DFT results

## Ru(cyclo[CCHCHCHCHCH])(tmm) adsorbed on Ru(0001), tmm: trimethylenemethane
optB88-vdW//rev-vdW-DF2 results
remark: the same calculation in rev-vdW-DF2 missed its lab check
E_f [reference phases: Ru(s), CH4(g), H2(g)]: 8.25 eV

## CH3C(C)CH3 adsorbed on Rh(111)
r2SCAN+rVV10//rev-vdW-DF2 results
remark: the same calculation in rev-vdW-DF2 missed its lab check; the slab's lower magnetic state isn't used
energy of formation from CH4(g) and H2(g): 2.59 eV